{"formula": "ABC-type thermal ALD of Mo on Mo(110) (A = Mo(C6H6)2, B = CH3CH2I, C = H2)", "case": "doses: 10 Pa for 2 s then 100 Pa for 10 s then 100 Pa for 10 s, with 5 s purges", "xc": "a mean-field microkinetic model on optB88-vdW//rev-vdW-DF2 (worse than guessing on published processes)", "remark": "this model missed its lab check; the model has no sink for the precursor's carbon, so any that stays limits growth; no growth of Mo, with solid MoC favoured; that may be false, as this functional puts deposition too far uphill; a gap in growth may be false, as a full layer can jam in the model", "net Mo atom uptake per ALD cycle at 200 °C [atoms/nm²]": 0.00}